Calculated properties

r2SCAN on HSE06 geometries predicts that Au on Si's site next to interstitial F in diamond cubic Si (Fd-3m) (charge 0, spin 1, about Cs symmetry, nucleus: Si with 4 Si at 2.34 to 2.36 Å, 3.73 Å from the atom with the most spin, mean of 2 alike) (remark: the ground state is unsure) has an atomic spin population (Voronoi partitioning) of 0.041 electrons.